Simulation summary

## bare TiN(100) versus amorphous Si3N4 with 4.3 NH2 and 4.3 NH per nm², initial uptake of tricarbonyl(trimethylenemethane)ruthenium after the inhibitor 3-hexyne (100 Pa; a full layer wherever it stays), precursor at 10 Pa
transition-state theory on rev-vdW-DF2//r2SCAN+rVV10 (no better than guessing on published processes) results
remark: this method missed its lab check on sticking probabilities; first steps on ideal surfaces, not a film's selectivity; one patch of a glass that a learned potential made; the limits are for a further step that takes 1 s or no time; the slab has a lower form; this approach missed its lab check on selectivity; uptake on TiN(100) is rough
lower-bound estimate of the decadic logarithm of the uptake-rate ratio of TiN(100) to Si3N4 at 150 °C: 3.8
lower-bound estimate of the decadic logarithm of the uptake-rate ratio of TiN(100) to Si3N4 at 250 °C: 0.6
lower-bound estimate of the decadic logarithm of the uptake-rate ratio of TiN(100) to Si3N4 at 350 °C: -15.1
upper limit of log10 of the uptake rate on TiN(100) over that on Si3N4 at 150 °C: 13.7
upper limit of log10 of the uptake rate on TiN(100) over that on Si3N4 at 250 °C: 12.0
upper limit of log10 of the uptake rate on TiN(100) over that on Si3N4 at 350 °C: -5.3